| compound | system | functional | remark | mean Born effective charge of Sr along a [e] | mean Born effective charge of Sr along b [e] | mean Born effective charge of Sr along c [e] | mean Born effective charge of Ti along a [e] | mean Born effective charge of Ti along b [e] | mean Born effective charge of Ti along c [e] |
|---|---|---|---|---|---|---|---|---|---|
| RP-phase Sr<sub>3</sub>Ti<sub>2</sub>O<sub>7</sub> co-doped with 2 La and 2 Na at the Sr site per 2 f.u. | lowest arrangement found, stress-free, space group Cc, the ideal Ruddlesden-Popper cell's axes a ≤ b | PBEsol on r2SCAN+rVV10 geometries | not checked against measurements | 2.37 | 2.37 | 3.22 | 6.35 | 6.35 | 4.80 |